Simulation summary

| crystal | case | functional | remark | XPS chemical shift of Hf 4f7/2 from the substrate component [eV] | ΔBE_initial(Hf 4f7/2) vs. substrate peak [eV] | final-state component of the Hf 4f7/2 CLS (referenced to the substrate line) [eV] |
|---|---|---|---|---|---|---|
| monoclinic HfO2(-111) hydroxylated to 2.3 bridged and 2.3 terminal OH groups/nm² | surface Hf atom (bonded to 6 O, and to N of the adsorbate; 1.8 Å below the adsorbate-free surface's top heavy atom) beside the adsorbed product of the step O-Hf(NEtMe)3* → O-HfH(NEtMe)2* + MeN=CHMe (earlier: Hf(NEtMe)4 binds at O-H and loses NEtMe as HNEtMe), coverage 0.76 per nm² | r2SCAN ΔSCF on r2SCAN+rVV10 geometries | its lab check passed, but had no case like this; the product may have lower forms; less sure for a transition metal in a compound | 0.03 | 0.05 | -0.02 |